Computed values

We ran r²SCAN on SrAu5Ga2 (Immm) and found that its absorption of a small sphere in water (400 to 700 nm) is 24 μm²/μm³ and its absorption of a small sphere in water (700 to 1350 nm) is 3.7 μm²/μm³.
We ran r2SCAN+rVV10 on CaLa2ZrAs4 (P2/m) and found that its absorption of a small sphere in water (400 to 700 nm) is 13 μm²/μm³ and its absorption of a small sphere in water (700 to 1350 nm) is 5.2 μm²/μm³.
We ran r²SCAN on CaFeCoC2 (I-4m2) and found that its absorption of a small sphere in water (400 to 700 nm) is 19 μm²/μm³ and its absorption of a small sphere in water (700 to 1350 nm) is 7.8 μm²/μm³.
When Hf2MnAl (P4/mmm) is calculated with r²SCAN, the absorption of a small sphere in water (400 to 700 nm) is 7.1 μm²/μm³ and the absorption of a small sphere in water (700 to 1350 nm) is 2.7 μm²/μm³.
We ran r²SCAN on Th3Pd4 (R-3) and found that its absorption of a small sphere in water (400 to 700 nm) is 18 μm²/μm³ and its absorption of a small sphere in water (700 to 1350 nm) is 5.3 μm²/μm³.
We ran r²SCAN on SrMgAl (C2/m) and found that its absorption of a small sphere in water (400 to 700 nm) is 19 μm²/μm³ and its absorption of a small sphere in water (700 to 1350 nm) is 5.1 μm²/μm³.
We ran r²SCAN on MgRhIr2 (Imma) and found that its absorption of a small sphere in water (400 to 700 nm) is 13 μm²/μm³ and its absorption of a small sphere in water (700 to 1350 nm) is 2.5 μm²/μm³.
When Mg2Zr2Ag (I4/mmm) is calculated with r²SCAN, the absorption of a small sphere in water (400 to 700 nm) is 13 μm²/μm³ and the absorption of a small sphere in water (700 to 1350 nm) is 3.9 μm²/μm³.
We ran r²SCAN on Ni6GeSb (Pmm2) and found that its absorption of a small sphere in water (400 to 700 nm) is 24 μm²/μm³ and its absorption of a small sphere in water (700 to 1350 nm) is 5.6 μm²/μm³.
We ran r²SCAN on LaYNi4Sn2 (P-6m2) and found that its absorption of a small sphere in water (400 to 700 nm) is 23 μm²/μm³ and its absorption of a small sphere in water (700 to 1350 nm) is 8.5 μm²/μm³.
When Y2RuAg (Fm-3m) is calculated with r²SCAN, the absorption of a small sphere in water (400 to 700 nm) is 21 μm²/μm³ and the absorption of a small sphere in water (700 to 1350 nm) is 5.7 μm²/μm³.
We ran r²SCAN on Hf2MoCu (Fm-3m) and found that its absorption of a small sphere in water (400 to 700 nm) is 17 μm²/μm³ and its absorption of a small sphere in water (700 to 1350 nm) is 4.1 μm²/μm³.